Calculated properties

Task: estimate the HSE06 result for a sheet of RhMn3Te8 (R-3m) (1 layer) (remark: doubtful: it includes the strain energy of another functional's geometry).
Answer: ΔH$_{f}$ -0.34 eV per atom

Task: estimate the r2SCAN result for an ordered In$_{0.5}$Ga$_{0.5}$O(11$\bar{2}$0) slab (R$\bar{3}$m) (6.0 Å thick film).
Answer: ionisation energy 4.47 eV

Task: estimate the r2SCAN result for the neutral point defect Ir$_{Te}$ in Ir1 Te2 Zr6 (P31m) (27 atoms per supercell).
Answer: D(E) averaged from about 0.4 eV below to about 0.4 eV above E$_{F}$ 0.762 states/eV per atom

Task: estimate the r2SCAN result for Co2 Ir1 Mn3 Si6 (C2/m).
Answer: polycrystalline transverse sound velocity 3.531 km s⁻¹ and Debye temperature from elastic constants 531.5 K

Task: estimate the r2SCAN+SOC result for Ca1 Pd1 Pt8 Sr2 (C2/m).
Answer: D(E) averaged from about 0.4 eV below to about 0.4 eV above E$_{F}$ 0.592 states/eV per atom

Q: What does r2SCAN give for C8 Nb2 Sc2 Ti3 Zr1 (C2/m)?
A: The D(E) averaged from about 0.4 eV below to about 0.4 eV above E$_{F}$ is 0.162 states/eV per atom and the energy of mixing ΔE$_{mix}$ (reference states: ScZr$_{2}$NbC$_{4}$ and ScTi$_{2}$NbC$_{4}$, both in space group Imma) is 26.23 meV atom⁻¹.

Q: What does revTPSS give for Ge1 Sc1 Ti1 (P4/nmm)?
A: The D(E) averaged from about 0.4 eV below to about 0.4 eV above E$_{F}$ is 0.871 states/eV per atom.

Task: estimate the LDA result for ordered In$_{0.5}$Ga$_{0.5}$Se (Pmma).
Answer: electron band mass 0.09 m₀

Q: What does HISS give for the point defect Si$_{As}$ in rock-salt indium arsenide (substitution level 1/16)?
A: The D(E) averaged from about 0.4 eV below to about 0.4 eV above E$_{F}$ is 0.442 states/eV per atom.

Q: What does MACE-MPA-0 (machine-learned potential) give for Al1 Co5 Nb2 (C222)?
A: The atomic volume is 12.8 Å³/atom.

Q: What does r2SCAN give for Cd2 S3 Zn1 (Cc)?
A: The theoretical bandgap energy is 1.80 eV.

Q: What does r2SCAN give for the point defect Zn$_{Cu}$ in Cu1 Ga1 Ni1 Sr1 (R3m) (substitution level 1/8)?
A: The D(E) averaged from about 0.4 eV below to about 0.4 eV above E$_{F}$ is 0.524 states/eV per atom.

Q: What does r2SCAN give for Ag2 Cl6 K1 Rb1 (P$\bar{1}$)?
A: The mean Rb–neighbor distance (8 nearest neighbors) is 3.383 Å.

Task: estimate the r2SCAN result for the neutral point defect Po$_{Sr}$ in Mg1 O6 Po1 Sr2 (C2/m) (pure-element reservoirs, 30-atom supercell).
Answer: defect formation enthalpy ΔH$_{f}$ 5.51 eV

Q: What does HSEsol give for the point defect Sr$_{Ba}$ (next to 2 Pt and 1 S) in Ba8 Pt3 S1 (R$\bar{3}$m) (doped with 3.12% strontium)?
A: The D(E) averaged from about 0.4 eV below to about 0.4 eV above E$_{F}$ is 0.591 states/eV per atom.

Task: estimate the r2SCAN result for the point defect In$_{Pb}$ (site 1 of 4) in Pb7 S5 Se2 (C2/m) (substitution level 1/21).
Answer: ΔE$_{sub}$ 0.68 eV